Relaxed structures from a DFT study of atomic I adsorbed on Co/Si-terminated CoSi(100) precovered with 8.5 Cl per nm²

They can include metastable forms and reference structures, such as a clean host or a free molecule. Learned potentials proposed many of the starting structures, and made any amorphous part.

A slab (Cl10Co48ISi48), relaxed in rev-vdW-DF2 with the first 48 atoms held:
107
Lattice="12.4992 0 0 -3.1248 9.3744 0 0 0 22.5" pbc="T T F"
Co 0 2.219 6
Co 6.25 2.219 6
Co 3.125 5.344 6
Co 9.374 5.344 6
Co 0 8.469 6
Co 6.25 8.469 6
Si 0.983 0 6.055
Si 7.232 0 6.055
Si 4.107 3.125 6.055
Si 10.357 3.125 6.055
Si 0.983 6.25 6.055
Si 7.232 6.25 6.055
Si 4.687 0.58 6.874
Si 10.937 0.58 6.874
Co 2.468 1.562 6.929
Co 8.718 1.562 6.929
Si 1.562 3.704 6.874
Si 7.812 3.704 6.874
Co -0.657 4.687 6.929
Co 5.593 4.687 6.929
Si -1.562 6.829 6.874
Si 4.687 6.829 6.874
Co 2.468 7.812 6.929
Co 8.718 7.812 6.929
Co 4.687 2.468 8.21
Co 10.937 2.468 8.21
Co 1.562 5.593 8.21
Co 7.812 5.593 8.21
Co -1.562 8.718 8.21
Co 4.687 8.718 8.21
Si 0.58 1.562 8.264
Si 6.829 1.562 8.264
Si 3.704 4.687 8.264
Si 9.954 4.687 8.264
Si 0.58 7.812 8.264
Si 6.829 7.812 8.264
Co 5.344 0 9.139
Co 11.594 0 9.139
Si 3.125 0.983 9.084
Si 9.374 0.983 9.084
Co 2.219 3.125 9.139
Co 8.469 3.125 9.139
Si 0 4.107 9.084
Si 6.25 4.107 9.084
Co -0.906 6.25 9.139
Co 5.344 6.25 9.139
Si 3.125 7.232 9.084
Si 9.374 7.232 9.084
Co 0.015 2.238 10.419
Co 6.245 2.191 10.426
Co 3.141 5.335 10.421
Co 9.402 5.354 10.399
Co 0.029 8.484 10.435
Co 6.246 8.459 10.418
Si 0.982 0.008 10.466
Si 4.112 3.099 10.518
Si 10.358 3.122 10.47
Si 0.99 6.262 10.482
Si 7.238 6.257 10.453
Si 4.115 9.354 10.516
Si 4.72 0.586 11.331
Co 8.743 1.544 11.287
Si 1.581 3.689 11.31
Si 7.833 3.674 11.28
Co 5.622 4.614 11.312
Si -1.557 6.798 11.325
Si 4.721 6.792 11.288
Co 8.748 7.784 11.309
Si 10.879 0.523 11.358
Co 2.494 1.565 11.396
Co -0.665 4.684 11.387
Co 2.473 7.81 11.397
Co 7.845 5.606 12.496
Co -1.58 8.678 12.527
Co 10.962 2.45 12.556
Co 1.553 5.578 12.566
Si 0.559 1.533 12.713
Si 6.935 1.52 12.715
Co 4.747 2.471 12.736
Si 9.933 4.738 12.747
Co 4.669 8.637 12.661
Si 3.7 4.633 12.77
Si 0.563 7.769 12.797
Si 6.881 7.769 12.756
Co 8.503 3.092 13.412
Co 5.36 6.104 13.36
Co 8.523 9.273 13.426
Si 3.115 0.763 13.485
Si 0.039 3.943 13.512
Si 3.234 7.012 13.5
Co 2.159 9.37 13.546
Co 2.174 3.115 13.6
Si 6.452 4.089 13.551
Co -0.901 6.21 13.598
Si 9.359 7.131 13.715
Si 9.899 1.433 14.277
Cl 5.346 9.228 14.822
Cl 2.062 1.378 15.288
I 5.376 1.865 15.331
Cl 2.623 4.435 15.339
Cl -0.515 7.529 15.33
Cl -0.742 4.407 15.435
Cl 5.859 5.257 15.434
Cl 2.628 7.792 15.404
Cl 11.399 0.607 15.65
Cl 8.905 2.882 15.685
Cl 8.831 6.66 15.708

A slab (Cl10Co48ISi48), relaxed in rev-vdW-DF2 with the first 48 atoms held:
107
Lattice="12.4992 0 0 -3.1248 9.3744 0 0 0 22.5" pbc="T T F"
Co 0 2.219 6
Co 6.25 2.219 6
Co 3.125 5.344 6
Co 9.374 5.344 6
Co 0 8.469 6
Co 6.25 8.469 6
Si 0.983 0 6.055
Si 7.232 0 6.055
Si 4.107 3.125 6.055
Si 10.357 3.125 6.055
Si 0.983 6.25 6.055
Si 7.232 6.25 6.055
Si 4.687 0.58 6.874
Si 10.937 0.58 6.874
Co 2.468 1.562 6.929
Co 8.718 1.562 6.929
Si 1.562 3.704 6.874
Si 7.812 3.704 6.874
Co -0.657 4.687 6.929
Co 5.593 4.687 6.929
Si -1.562 6.829 6.874
Si 4.687 6.829 6.874
Co 2.468 7.812 6.929
Co 8.718 7.812 6.929
Co 4.687 2.468 8.21
Co 10.937 2.468 8.21
Co 1.562 5.593 8.21
Co 7.812 5.593 8.21
Co -1.562 8.718 8.21
Co 4.687 8.718 8.21
Si 0.58 1.562 8.264
Si 6.829 1.562 8.264
Si 3.704 4.687 8.264
Si 9.954 4.687 8.264
Si 0.58 7.812 8.264
Si 6.829 7.812 8.264
Co 5.344 0 9.139
Co 11.594 0 9.139
Si 3.125 0.983 9.084
Si 9.374 0.983 9.084
Co 2.219 3.125 9.139
Co 8.469 3.125 9.139
Si 0 4.107 9.084
Si 6.25 4.107 9.084
Co -0.906 6.25 9.139
Co 5.344 6.25 9.139
Si 3.125 7.232 9.084
Si 9.374 7.232 9.084
Co 0.027 2.228 10.4
Co 6.266 2.212 10.425
Co 9.371 5.331 10.419
Co 3.152 5.358 10.436
Co 6.246 8.442 10.419
Co 0.015 8.486 10.422
Si 4.116 3.137 10.49
Si 10.364 3.135 10.454
Si 7.24 6.225 10.515
Si 0.98 6.257 10.467
Si 4.111 9.35 10.514
Si -2.141 9.371 10.467
Si 4.704 0.567 11.31
Si 10.959 0.555 11.274
Co 8.747 1.502 11.303
Si 1.569 3.67 11.324
Si 7.846 3.666 11.299
Co -0.63 4.661 11.311
Si 4.717 6.834 11.324
Co 8.744 7.793 11.279
Co 2.463 1.556 11.385
Co 5.595 4.685 11.413
Si -1.623 6.77 11.361
Co 2.487 7.817 11.397
Co 10.971 2.487 12.505
Co 1.538 5.546 12.528
Co 4.686 2.45 12.58
Co -1.547 8.697 12.554
Si 0.552 1.607 12.741
Co 7.798 5.506 12.662
Si 0.556 7.78 12.723
Si 6.941 7.776 12.696
Co 4.739 8.717 12.715
Si 6.835 1.503 12.759
Si 3.686 4.639 12.822
Si 10.003 4.638 12.769
Co 8.482 2.957 13.4
Co -0.855 6.15 13.431
Co 8.489 9.337 13.411
Si 3.153 0.809 13.51
Si 9.563 0.954 13.502
Si 6.36 3.902 13.524
Co 5.284 6.266 13.527
Si 3.098 6.996 13.474
Co 2.223 3.066 13.59
Co 2.168 9.37 13.615
Si -0.007 4.013 13.708
Si 9.888 7.687 14.28
Cl 8.46 6.12 14.82
Cl 5.334 8.023 14.992
Cl 2.689 4.376 15.309
Cl 2.203 7.614 15.329
Cl 2.291 1.283 15.404
Cl 5.568 1.323 15.351
Cl 5.782 4.715 15.423
Cl -1.09 6.89 15.649
Cl -0.468 3.581 15.726
Cl 8.837 9.114 15.682
I 8.839 2.186 15.82

A slab (Cl10Co48ISi48), relaxed in rev-vdW-DF2 with the first 48 atoms held:
107
Lattice="12.4992 0 0 -3.1248 9.3744 0 0 0 22.5" pbc="T T F"
Co 0 2.219 6
Co 6.25 2.219 6
Co 3.125 5.344 6
Co 9.374 5.344 6
Co 0 8.469 6
Co 6.25 8.469 6
Si 0.983 0 6.055
Si 7.232 0 6.055
Si 4.107 3.125 6.055
Si 10.357 3.125 6.055
Si 0.983 6.25 6.055
Si 7.232 6.25 6.055
Si 4.687 0.58 6.874
Si 10.937 0.58 6.874
Co 2.468 1.562 6.929
Co 8.718 1.562 6.929
Si 1.562 3.704 6.874
Si 7.812 3.704 6.874
Co -0.657 4.687 6.929
Co 5.593 4.687 6.929
Si -1.562 6.829 6.874
Si 4.687 6.829 6.874
Co 2.468 7.812 6.929
Co 8.718 7.812 6.929
Co 4.687 2.468 8.21
Co 10.937 2.468 8.21
Co 1.562 5.593 8.21
Co 7.812 5.593 8.21
Co -1.562 8.718 8.21
Co 4.687 8.718 8.21
Si 0.58 1.562 8.264
Si 6.829 1.562 8.264
Si 3.704 4.687 8.264
Si 9.954 4.687 8.264
Si 0.58 7.812 8.264
Si 6.829 7.812 8.264
Co 5.344 0 9.139
Co 11.594 0 9.139
Si 3.125 0.983 9.084
Si 9.374 0.983 9.084
Co 2.219 3.125 9.139
Co 8.469 3.125 9.139
Si 0 4.107 9.084
Si 6.25 4.107 9.084
Co -0.906 6.25 9.139
Co 5.344 6.25 9.139
Si 3.125 7.232 9.084
Si 9.374 7.232 9.084
Co -0.002 2.225 10.403
Co 6.259 2.21 10.401
Co 3.141 5.363 10.409
Co 9.412 5.36 10.406
Co -0.003 8.462 10.442
Co 6.246 8.456 10.436
Si 4.102 3.104 10.472
Si 10.355 3.109 10.484
Si 0.983 6.251 10.49
Si 7.246 6.251 10.468
Si 4.105 9.344 10.531
Si -2.146 9.359 10.525
Co 2.475 1.537 11.304
Co 8.729 1.528 11.299
Si 1.566 3.677 11.301
Si 7.846 3.664 11.288
Co -0.641 4.641 11.334
Co 5.618 4.626 11.289
Si -1.527 6.789 11.343
Si 4.724 6.782 11.327
Co 8.758 7.784 11.349
Si 10.881 0.542 11.356
Si 4.639 0.554 11.352
Co 2.5 7.783 11.361
Co 7.864 5.571 12.516
Co 4.772 2.486 12.567
Co 10.987 2.46 12.579
Co 1.574 5.576 12.563
Si 6.89 1.534 12.713
Si 0.607 1.582 12.706
Si 3.708 4.715 12.719
Co -1.607 8.628 12.696
Co 4.638 8.581 12.714
Si 9.99 4.683 12.779
Si 6.869 7.736 12.768
Si 0.619 7.793 12.789
Co 2.299 3.101 13.396
Co 8.518 3.055 13.426
Co 5.403 6.068 13.421
Co 2.229 9.299 13.422
Co 8.463 9.286 13.426
Si 6.401 3.983 13.495
Co -0.812 6.1 13.463
Si 0.135 3.967 13.722
Si 3.138 7.056 13.681
Si 9.385 7.078 13.665
Si 9.884 1.393 14.284
Si 3.724 1.483 14.285
Cl 2.083 0.109 14.791
Cl 5.244 9.229 14.836
Cl -0.362 6.595 15.495
Cl 2.911 3.023 15.639
Cl 11.305 0.409 15.653
Cl 5.168 0.58 15.659
Cl 8.906 2.871 15.685
Cl -0.26 3.481 15.737
Cl 8.937 6.666 15.677
Cl 2.837 6.811 15.749
I 5.799 5.058 15.79

A slab (Cl10Co48ISi48), relaxed in rev-vdW-DF2 with the first 48 atoms held:
107
Lattice="12.4992 0 0 -3.1248 9.3744 0 0 0 22.5" pbc="T T F"
Co 0 2.219 6
Co 6.25 2.219 6
Co 3.125 5.344 6
Co 9.374 5.344 6
Co 0 8.469 6
Co 6.25 8.469 6
Si 0.983 0 6.055
Si 7.232 0 6.055
Si 4.107 3.125 6.055
Si 10.357 3.125 6.055
Si 0.983 6.25 6.055
Si 7.232 6.25 6.055
Si 4.687 0.58 6.874
Si 10.937 0.58 6.874
Co 2.468 1.562 6.929
Co 8.718 1.562 6.929
Si 1.562 3.704 6.874
Si 7.812 3.704 6.874
Co -0.657 4.687 6.929
Co 5.593 4.687 6.929
Si -1.562 6.829 6.874
Si 4.687 6.829 6.874
Co 2.468 7.812 6.929
Co 8.718 7.812 6.929
Co 4.687 2.468 8.21
Co 10.937 2.468 8.21
Co 1.562 5.593 8.21
Co 7.812 5.593 8.21
Co -1.562 8.718 8.21
Co 4.687 8.718 8.21
Si 0.58 1.562 8.264
Si 6.829 1.562 8.264
Si 3.704 4.687 8.264
Si 9.954 4.687 8.264
Si 0.58 7.812 8.264
Si 6.829 7.812 8.264
Co 5.344 0 9.139
Co 11.594 0 9.139
Si 3.125 0.983 9.084
Si 9.374 0.983 9.084
Co 2.219 3.125 9.139
Co 8.469 3.125 9.139
Si 0 4.107 9.084
Si 6.25 4.107 9.084
Co -0.906 6.25 9.139
Co 5.344 6.25 9.139
Si 3.125 7.232 9.084
Si 9.374 7.232 9.084
Co 0.028 2.228 10.402
Co 6.27 2.21 10.424
Co 9.371 5.329 10.422
Co 3.152 5.358 10.436
Co 6.245 8.447 10.421
Co 0.015 8.487 10.42
Si 4.117 3.137 10.484
Si 10.367 3.132 10.454
Si 7.242 6.225 10.512
Si 0.981 6.256 10.468
Si -2.139 9.372 10.47
Si 4.107 9.355 10.507
Si 4.705 0.57 11.31
Si 10.964 0.554 11.272
Co 8.739 1.516 11.307
Si 1.57 3.676 11.325
Si 7.851 3.663 11.307
Co -0.626 4.653 11.314
Si 4.717 6.829 11.325
Co 8.744 7.788 11.283
Co 2.466 1.564 11.389
Co 5.602 4.684 11.39
Si -1.62 6.766 11.361
Co 2.482 7.817 11.396
Co 10.97 2.481 12.511
Co 1.547 5.554 12.532
Co 4.69 2.464 12.575
Co -1.539 8.694 12.554
Si 0.562 1.615 12.745
Co 7.799 5.498 12.663
Si 0.556 7.776 12.716
Si 6.933 7.761 12.697
Co 4.716 8.707 12.693
Si 6.833 1.502 12.776
Si 10.001 4.63 12.764
Si 3.695 4.659 12.795
Co -0.85 6.138 13.432
Co 8.507 9.339 13.391
Si 3.153 0.814 13.505
Si 9.549 0.908 13.451
Co 8.494 2.915 13.46
Si 6.351 3.906 13.502
Si 3.114 7.019 13.49
Co 5.284 0.005 13.603
Co 2.224 3.096 13.607
Co 5.286 6.295 13.563
Si -0.016 4.001 13.726
Si 9.908 7.684 14.282
Cl 8.475 6.115 14.808
Cl 5.667 1.342 15.332
Cl 2.561 4.427 15.343
Cl 2.096 7.642 15.302
I 5.395 8.337 15.314
Cl 2.358 1.321 15.414
Cl 5.711 4.758 15.37
Cl 8.639 2.756 15.625
Cl -1.088 6.845 15.65
Cl -0.587 3.478 15.687
Cl 8.922 9.126 15.675

A slab (Cl10Co48ISi48), relaxed in rev-vdW-DF2 with the first 48 atoms held:
107
Lattice="12.4992 0 0 -3.1248 9.3744 0 0 0 22.5" pbc="T T F"
Co 0 2.219 6
Co 6.25 2.219 6
Co 3.125 5.344 6
Co 9.374 5.344 6
Co 0 8.469 6
Co 6.25 8.469 6
Si 0.983 0 6.055
Si 7.232 0 6.055
Si 4.107 3.125 6.055
Si 10.357 3.125 6.055
Si 0.983 6.25 6.055
Si 7.232 6.25 6.055
Si 4.687 0.58 6.874
Si 10.937 0.58 6.874
Co 2.468 1.562 6.929
Co 8.718 1.562 6.929
Si 1.562 3.704 6.874
Si 7.812 3.704 6.874
Co -0.657 4.687 6.929
Co 5.593 4.687 6.929
Si -1.562 6.829 6.874
Si 4.687 6.829 6.874
Co 2.468 7.812 6.929
Co 8.718 7.812 6.929
Co 4.687 2.468 8.21
Co 10.937 2.468 8.21
Co 1.562 5.593 8.21
Co 7.812 5.593 8.21
Co -1.562 8.718 8.21
Co 4.687 8.718 8.21
Si 0.58 1.562 8.264
Si 6.829 1.562 8.264
Si 3.704 4.687 8.264
Si 9.954 4.687 8.264
Si 0.58 7.812 8.264
Si 6.829 7.812 8.264
Co 5.344 0 9.139
Co 11.594 0 9.139
Si 3.125 0.983 9.084
Si 9.374 0.983 9.084
Co 2.219 3.125 9.139
Co 8.469 3.125 9.139
Si 0 4.107 9.084
Si 6.25 4.107 9.084
Co -0.906 6.25 9.139
Co 5.344 6.25 9.139
Si 3.125 7.232 9.084
Si 9.374 7.232 9.084
Co 0.016 2.201 10.411
Co 6.256 2.232 10.413
Co 3.13 5.344 10.422
Co 9.38 5.345 10.425
Co -0.006 8.451 10.421
Co 6.284 8.489 10.418
Si 7.231 0.017 10.452
Si 4.104 3.115 10.483
Si 10.361 3.118 10.476
Si 0.991 6.235 10.517
Si 7.236 6.252 10.482
Si -2.137 9.353 10.513
Si 4.642 0.54 11.342
Si 10.966 0.571 11.313
Co 2.485 1.533 11.289
Si 1.601 3.684 11.302
Si 7.798 3.682 11.333
Co -0.607 4.611 11.319
Co 5.603 4.66 11.328
Si -1.533 6.786 11.293
Si 4.701 6.793 11.302
Co 2.51 7.776 11.34
Co 8.721 1.572 11.375
Co 8.71 7.816 11.413
Co 4.734 8.728 12.495
Co 4.71 2.453 12.576
Co 10.955 2.463 12.576
Co 7.79 5.566 12.572
Si 0.638 1.524 12.719
Si 6.81 1.588 12.744
Si 9.938 4.619 12.745
Co 1.603 5.58 12.666
Si 0.6 7.816 12.698
Co -1.61 8.625 12.666
Si 3.762 4.652 12.77
Si 6.822 7.792 12.776
Co 2.244 3.025 13.415
Co -0.922 6.109 13.367
Co 2.275 9.304 13.42
Si 9.401 0.829 13.5
Si 0.125 3.951 13.518
Co 5.365 6.179 13.464
Si 9.456 6.985 13.5
Co 11.542 0.041 13.596
Co 8.463 3.088 13.584
Si 3.328 7.277 13.59
Si 6.227 4.01 13.746
Si 3.643 1.348 14.275
Cl -0.965 9.173 14.811
Cl 2.071 6.262 15.013
Cl 11.756 1.498 15.269
Cl 8.865 4.413 15.299
Cl 8.457 1.273 15.363
Cl -0.555 4.867 15.386
Cl 8.735 7.733 15.371
Cl 5.106 0.342 15.656
Cl 2.642 2.795 15.673
Cl 5.821 3.519 15.763
I 5.346 6.962 15.871

A slab (Cl10Co48Si48), relaxed in rev-vdW-DF2 with the first 48 atoms held:
106
Lattice="12.4992 0 0 -3.1248 9.3744 0 0 0 22.5" pbc="T T F"
Co 0 2.219 6
Co 6.25 2.219 6
Co 3.125 5.344 6
Co 9.374 5.344 6
Co 0 8.469 6
Co 6.25 8.469 6
Si 0.983 0 6.055
Si 7.232 0 6.055
Si 4.107 3.125 6.055
Si 10.357 3.125 6.055
Si 0.983 6.25 6.055
Si 7.232 6.25 6.055
Si 4.687 0.58 6.874
Si 10.937 0.58 6.874
Co 2.468 1.562 6.929
Co 8.718 1.562 6.929
Si 1.562 3.704 6.874
Si 7.812 3.704 6.874
Co -0.657 4.687 6.929
Co 5.593 4.687 6.929
Si -1.562 6.829 6.874
Si 4.687 6.829 6.874
Co 2.468 7.812 6.929
Co 8.718 7.812 6.929
Co 4.687 2.468 8.21
Co 10.937 2.468 8.21
Co 1.562 5.593 8.21
Co 7.812 5.593 8.21
Co -1.562 8.718 8.21
Co 4.687 8.718 8.21
Si 0.58 1.562 8.264
Si 6.829 1.562 8.264
Si 3.704 4.687 8.264
Si 9.954 4.687 8.264
Si 0.58 7.812 8.264
Si 6.829 7.812 8.264
Co 5.344 0 9.139
Co 11.594 0 9.139
Si 3.125 0.983 9.084
Si 9.374 0.983 9.084
Co 2.219 3.125 9.139
Co 8.469 3.125 9.139
Si 0 4.107 9.084
Si 6.25 4.107 9.084
Co -0.906 6.25 9.139
Co 5.344 6.25 9.139
Si 3.125 7.232 9.084
Si 9.374 7.232 9.084
Co 0.014 2.24 10.427
Co 6.265 2.207 10.403
Co 3.133 5.334 10.422
Co 9.402 5.351 10.404
Co 0.017 8.485 10.427
Co 6.256 8.467 10.422
Si 0.979 0.013 10.486
Si 4.111 3.107 10.484
Si 10.354 3.112 10.487
Si 0.982 6.237 10.488
Si 7.243 6.255 10.463
Si 4.117 9.355 10.514
Si 4.729 0.567 11.297
Co 8.72 1.54 11.307
Si 1.571 3.687 11.339
Si 7.838 3.67 11.293
Co 5.622 4.628 11.297
Si -1.557 6.806 11.32
Si 4.724 6.787 11.302
Co 2.501 7.754 11.343
Co 8.757 7.782 11.318
Si 10.882 0.53 11.378
Co 2.48 1.566 11.406
Co -0.649 4.657 11.37
Co 7.838 5.591 12.514
Co 4.736 2.489 12.593
Co 10.968 2.452 12.579
Co 1.554 5.585 12.591
Co 4.688 8.639 12.647
Co -1.541 8.712 12.555
Si 0.574 7.801 12.749
Si 6.863 1.542 12.758
Si 0.584 1.579 12.771
Si 3.722 4.65 12.752
Si 9.947 4.715 12.762
Si 6.895 7.764 12.756
Co 8.494 3.082 13.434
Co 5.353 6.124 13.397
Co 2.219 9.291 13.384
Co 8.56 9.282 13.439
Si 3.28 0.85 13.529
Si 6.387 4.016 13.512
Co -0.878 6.192 13.469
Si 3.22 7.065 13.548
Co 2.244 3.118 13.589
Si 0.013 3.974 13.681
Si 9.422 7.139 13.699
Si 9.931 1.441 14.314
Cl 5.349 9.249 14.801
Cl 2.584 4.517 15.276
Cl 2.406 1.298 15.426
Cl 5.801 4.939 15.412
Cl -0.492 7.114 15.385
Cl 2.56 8.055 15.396
Cl 8.772 6.6 15.638
Cl 11.406 0.519 15.658
Cl 8.852 2.857 15.695
Cl -0.523 3.793 15.711
